Simulation summary

1. Cd₂AlTaO₆ (R-3): r²SCAN formation energy -2.44 eV per atom
2. BiIn3S6 (C2/m): r2SCAN+rVV10 formation energy -0.66 eV per atom
3. MnCo₅Pt₄ (Cmcm): r²SCAN formation energy -0.19 eV per atom
4. Y2Mg3N4 (P63/mmc): r²SCAN formation energy -1.34 eV per atom
5. In6Zr9N13 (P-3m1): r²SCAN formation energy -1.32 eV per atom
6. Sc₃HfC₃ (Pm-3m): r2SCAN+rVV10 formation energy -0.70 eV per atom
7. Ca₈SnN₂ (Immm): r2SCAN+rVV10 formation energy -0.70 eV per atom
8. AlGeAsO₆ (P312): r2SCAN+rVV10 formation energy -2.06 eV per atom